Calculated properties

We ran HISS on a near-interface V_Ga at Al2O3/In0.5Ga0.5As(110) (9.1 Å into the In0.5Ga0.5As from interface 2, the lower (110) face of In0.5Ga0.5As against Al2O3, at a site bonded to 4 As) (remark: one site in one model; the defect moves or rebonds away from this site; the same calculation in HSE06 missed its lab check) and found that its transition level above valence band of In0.5Ga0.5As (+1/-3) is 0.67 eV.